Simulation summary

When the (110) surface of SrCaFeTaO6 (P21) is calculated with r2SCAN, the surface energy σ is 1.29 J m-2.
We ran r2SCAN, at 300 K with vibrations on LiTa3B8 (P6/mmm) and found that its equilibrium volume at 300 K (r2SCAN + phonons) is 9.31 A^3/atom.
When YPd4 (P4/m) is calculated with r2SCAN, the heat of formation is -0.70 eV per atom.
We ran r2SCAN on spinel MgRh2O4 and found that its r2SCAN λ_ep at 0.05 e⁻/atom doping is 0.434, its logarithmic average phonon frequency ω_log at a doping of 0.05 electrons per atom in r2SCAN is 40.0 meV, its anisotropic T_c at a doping of 0.05 electrons per atom (r2SCAN) is 2.7 K and its r2SCAN superconducting T_c for n-type doping of 0.05 electrons/atom is 2.7 K.
When MgCd4Se5 (I-4) is calculated with r2SCAN+rVV10, the largest principal value of the r2SCAN BTE lattice thermal conductivity tensor at 300 K is 4.50 W/m-K and the increase in lattice thermal conductivity on isotopic purification at 300 K (dispersion-corrected r2SCAN) is 1.13 %.
When CaGe2O5 (Pbam) is calculated with r2SCAN with independent particles and HSE06's gap, at 589 nm, the double refraction at 589 nm (if that is longer than the direct-gap wavelength) is 0.068 and the refractive index at 589 nm (for photon energies below the direct gap) is 1.87.
When KAlF4 (P21/m) is calculated with r2SCAN, the lattice thermal conductivity along the a axis at 300 K from the Boltzmann transport equation with r2SCAN is 1.72 W/m-K, the lattice contribution to the thermal conductivity along b at 300 K (Boltzmann transport, r2SCAN meta-GGA) is 5.09 W/m-K, the κ_L along c at 300 K (r2SCAN-BTE) is 4.14 W/m-K, the phonon mean-free-path at a normalised accumulated thermal conductivity of 0.5 at 300 K (Peierls–Boltzmann equation, r²SCAN) is 3.3 nm, the lattice contribution to the thermal conductivity at 300 K (directional average, single isotope per element, r2SCAN + BTE) is 3.58 W/m-K and the four-phonon scattering fraction for heat-carrying modes at 300 K from the Boltzmann transport equation with r2SCAN is 14.6 %.
When Ni6SiAs (Cmcm) is calculated with r2SCAN, the mean atomic volume is 10.8 A^3/atom.
We ran r2SCAN on CuHg2AlS4 (I-4) and found that its ρ is 5.91 g/cm³, its formation energy with respect to competing phases is 17 meV per atom and its atomisation energy per atom is 3.11 eV per atom.
When Hf3GaC (Cmcm) is calculated with r2SCAN, the bulk elastic modulus is 157 GPa.
We ran optB86b-vdW on Hf2Si (I4/mcm) and found that its total magnetic moment per atom is 0.00 μ_B/atom.
When K3InSb2 (Ibam) is calculated with r2SCAN, the total magnetic moment per atom is 0.00 μ_B/atom.
We ran r2SCAN on ZnBe3Te4 (R3m) and found that its largest principal value of the r2SCAN BTE lattice thermal conductivity tensor at 300 K is 27.76 W/m-K and its lattice thermal conductivity enhancement on isotopic purification at 300 K (r2SCAN) is 17.2 %.
When omega-Hf is calculated with Ziman's formula (on r2SCAN's electron-phonon coupling, with PBEsol's spin-orbit correction), the (1/ρ)(dρ/dT) of the phonon-limited resistivity at 300 K in r2SCAN with any SOC correction is 0.347 % per K.
We ran BSE on r2SCAN on BiZrO4 (P-1) (element: O, site: O5) and found that its redshift of the first oxygen K-edge peak from the conduction band onset by the Bethe-Salpeter equation is 0.0 eV and its O K-edge linear dichroism is 2.48 Mb.
We ran perturbation theory (r2SCAN) on AgGa3As2Se2 (P-4m2) and found that its high-frequency dielectric constant used as input to AMSET is 9.9.